Calculations on the reaction W(CO)6 → W(CO)5* + CO* (dissociative adsorption) on pristine Ag(111) surface (surface supercell of 1.15 nm²) with r2SCAN+rVV10 yield a Bader charge on the reacting Ag atom in the transition state of 0.07 e, a Bader charge on the reacting W atom in the transition state of 1.55 e and a Bader charge on the reacting C atom in the transition state of 0.90 e.